compound & space group & theory & enthalpy of formation [eV per atom] \\
\hline
SiBCP & #31 & r2SCAN+rVV10 & -0.34 \\
Rh$_{5}$Cd$_{2}$SiB$_{2}$ & #26 & DFT (r2SCAN) & -0.41 \\
LiY7Ni7CrF40 & P1 & r2SCAN+U & -3.38 \\
Sn$_{12}$Ge$_{3}$IrO$_{31}$F & #42 & hybrid DFT (HSE06) & -1.60 \\
ordered W$_{0.5}$Mo$_{0.5}$SeS & #187 & r2SCAN+rVV10 & -0.82 \\
Li$_{2}$La$_{2}$Ge$_{3}$ & #63 & DFT (r2SCAN) & -0.81 \\
Ru$_{3}$Zn & #57 & DFT (r2SCAN) & 0.06 \\
ScZrOs$_{2}$ & #225 & DFT (r2SCAN) & -0.55 \\